First-principles data

r2SCAN+D3(BJ) predicts that neutral Zn on the Pd site in SrPdZnGa₂ intermetallic (I4̄m2, no. 119) (25-site supercell, all Δμ = 0 relative to the elemental phases) has an energy of formation of 0.60 eV.